formula & space group & case & method & remark & result \\
\hline
YLiOSe & P3m1 & - & DFT (PBE) & - & lowest optical phonon at the zone centre (negative if imaginary) 88.78 cm⁻¹; mean electronic relative permittivity 4.974; long-wavelength refractive index (mean over directions) 2.230 \\
GaBP2 & P-4m2 & on the lattice of InBP2 & HSE06 hybrid DFT & - & calculated band gap 0.93 eV \\
ordered Si0.5Ge0.5 & Pmma & +2.4% biaxial strain in the (100) plane & DFT (PBEsol) & - & lowest optical phonon at the zone centre (negative if imaginary) 99.39 cm⁻¹ \\
Ti2CN & P4/mmm & +1% uniaxial strain along [100] & DFT (PBEsol) & - & lattice constant c 4.242 Å; density 5.244 g/cm³; mean distance to the nearest neighbour 2.121 Å; shortest distance from Ti to its first shell of neighbours 2.121 Å; longest distance from Ti to its first shell of neighbours 2.132 Å; mean transverse strain -0.208 % \\
ScYAl2O6 & R32 & at 4.5 GPa & DFT (PBEsol) & - & volume 9.5 Å³ per atom \\
Hf2VNbO8 & Pmm2 & - & DFT (PBE) & - & net moment 0.16 μB per atom \\
WMo2 & P-3m1 & +2.4% uniaxial strain along [0001], other dimensions held & DFT (PBEsol) & - & lowest optical phonon at the zone centre (negative if imaginary) 178.3 cm⁻¹ \\
AuSbS2 & C2/m & - & PET-MAD-S 1.6 (machine-learned potential) & - & volume 21.5 Å³ per atom \\
ordered AlP0.25As0.5Sb0.25 & Amm2 & - & GFN1-xTB (tight binding) & - & volume 22.4 Å³ per atom \\
RuB2 & Pmmn & -1% uniaxial strain along [001] & DFT (PBEsol) & - & density of states within about 0.2 eV of the Fermi level 0.217 states/eV per atom; energy relative to the unstrained cell 1.877 meV/atom; uniaxial stress, positive in tension -6.993 GPa \\
Cr2Zr2C3Si & P3m1 & - & DFT-LDA & - & density 6.337 g/cm³; mean distance to the nearest neighbour 2.168 Å; lattice constant a 3.121 Å; lattice constant c 21.78 Å; mean distance from the Zr site to its first shell of neighbours 2.230 Å \\
CoAg3Cu2Sn6 & P-3m1 & - & DFT (PBEsol) & - & volume 19.9 Å³ per atom \\
ordered In0.5Ga0.5Se & I222 & +3.6% biaxial strain in the (001) plane & PET-OMAD-S (machine-learned potential) & - & energy relative to the unstrained cell 12.31 meV/atom; mean in-plane stress, positive in tension 2.103 GPa \\
ordered Hf0.5Ti0.5CO4 & I-4m2 & at 1.5 GPa & DFT (PBEsol) & - & volume 8.7 Å³ per atom \\
Hf2N2S & P6_3/mmc & -1.5% biaxial strain in the (0001) plane & r2SCAN+rVV10 & - & mean electron mass 0.42 electron masses \\
Mg2ZrO4 & Imma & - & PBE0 & - & calculated band gap 6.39 eV \\
TiNbAlC & P-3m1 & -3% uniaxial strain along [0001] & DFT (PBEsol) & - & calculated band gap 0.00 eV \\
LaBiGa2O6 & P4/mmm & - & mBJ & doubtful & mean electron mass 0.80 electron masses \\
ordered In0.2Ga0.8P & Imm2 & +4.5% uniaxial strain along [100] & PBE0@PBE & - & calculated smallest direct gap 2.286 eV \\
anti-K2NiF4-type Ca4P2O & - & - & DFT (PBE) & without LO-TO splitting & top optical phonon 442 cm⁻¹ \\
ordered Nb0.5Ta0.5S2 & R3m & at 1.5 GPa & DFT-LDA & - & density of states within about 0.2 eV of the Fermi level 0.798 states/eV per atom \\
Na5NiSC2 & P4/mmm & on the lattice of Na5NiSO2 & DFT (PBEsol) & - & mean distance to the nearest neighbour 2.173 Å; mean distance from the C site to its first shell of neighbours 1.659 Å \\
hexagonal CsMgCl3 & - & -4.5% biaxial strain in the (0001) plane & DFT-LDA & without LO-TO splitting & top optical phonon 431 cm⁻¹ \\
LaLi & Pm-3m & - & DFT (PBEsol) & - & bulk modulus 22 GPa \\